crystal	space group	case	theory	remark	formation energy [eV]
SrMg2Zn9	No. 12	neutral helium interstitial defect (He_i), 36-atom cell, μi = μi(pure element)	HSE06	doubtful: it includes the strain energy of another functional's geometry	2.0
SrSbAsO6	No. 149	neutral fluorine interstitial defect (F_i), 27-atom cell, μi = μi(pure element)	r2SCAN	-	0.0
PdPS	No. 198	neutral phosphorus self-interstitial (P_i), 24-atom cell, μi = μi(pure element)	HSE06	doubtful: it includes the strain energy of another functional's geometry	2.3
Nb2WAlC2	No. 186	neutral aluminum on the tungsten site (Al_W), 48-atom cell, μi = μi(pure element)	r2SCAN	-	0.5
Sc4BiSe3	No. 47	neutral hydrogen interstitial defect (H_i), 32-atom cell, μi = μi(pure element)	LDA	doubtful: it includes the strain energy of another functional's geometry	-0.1
Zn2SeTe	No. 8	neutral missing tellurium atom (v_Te) (site 1 of 3), 36-atom cell, μi = μi(pure element)	PBEsol+D3(BJ)	doubtful: it includes the strain energy of another functional's geometry	3.0
La3NiAl5	No. 157	neutral nickel on the aluminum site (Ni_Al) (9-fold site), 27-atom cell, μi = μi(pure element)	r²SCAN+rVV10	-	0.1
YZrZn4	F-43m	neutral Zr vacancy, 24-atom cell, from the pure elements	PBEsol	-	1.0
TiSn4Se10	No. 164	neutral hydrogen interstitial defect (H_i), 45-atom cell, μi = μi(pure element)	LDA	doubtful: it includes the strain energy of another functional's geometry	0.3
LiGaAs2O7	No. 5	neutral missing oxygen atom (v_O) (site 1 of 4), 33-atom cell, μi = μi(pure element)	r²SCAN+D4	-	2.8
Ca2ZnO3	No. 71	neutral missing oxygen atom (v_O) (site 2 of 2), 30-atom cell, μi = μi(pure element)	SevenNet-l3i5 (machine-learned potential)	-	5.1
Cu2CdSnS3Se	No. 8	neutral missing sulfur atom (v_S) (site 1 of 2), 32-atom cell, μi = μi(pure element)	SevenNet-l3i5 (machine-learned potential)	-	1.4
ScSe	P63/mmc	neutral Se vacancy, 36-atom cell, Sc-rich	PBEsol	-	1.1
RbCuCl3	No. 15	neutral missing rubidium atom (v_Rb), 40-atom cell, μi = μi(pure element)	r2SCAN	-	5.2
Pd4In3Al	No. 123	neutral palladium on the indium site (Pd_In) (next to 1 Al, 5 In and 8 Pd), 32-atom cell, μi = μi(pure element)	r²SCAN+D3(BJ)	doubtful: it includes the strain energy of another functional's geometry	0.4
AgVF6	No. 148	neutral missing fluorine atom (Va_F), 32-atom cell, μi = μi(pure element)	HSE06	doubtful: it includes the strain energy of another functional's geometry	1.9
double perovskite Ca2OsInO6	-	neutral missing oxygen atom (v_O) (next to 1 Ca, 1 In and 1 Os), 40-atom cell, μi = μi(pure element)	LDA	not the ground state; doubtful: it includes the strain energy of another functional's geometry	4.9
Sc3PdCu8	No. 156	neutral palladium on the copper site (Pd_Cu) (site 3 of 4), 36-atom cell, μi = μi(pure element)	r²SCAN+SOC	doubtful: it includes the strain energy of another functional's geometry	-0.8
Pd2AgCuIn	No. 160	neutral silver on the indium site (Ag_In), 35-atom cell, μi = μi(pure element)	r2SCAN	-	-0.3
Sr2RuFeO6	C2/m	neutral Ru vacancy, 40-atom cell, from the pure elements	PBEsol	-	2.5
BaPtIrGe2	No. 119	neutral missing iridium atom (v_Ir), 25-atom cell, μi = μi(pure element)	N12	doubtful: it includes the strain energy of another functional's geometry	1.2
In2Ga2P3As	No. 6	neutral indium on the gallium site (In_Ga) (site 2 of 4), 32-atom cell, μi = μi(pure element)	r2SCAN	-	0.3
Mg3WRh4	No. 139	neutral missing rhodium atom (v_Rh), 32-atom cell, μi = μi(pure element)	PET-OMAD-S (machine-learned potential)	-	1.9
Zr2MoCu	No. 225	neutral missing molybdenum atom (v_Mo), 32-atom cell, μi = μi(pure element)	PET-MAD-S 1.6 (machine-learned potential)	-	0.7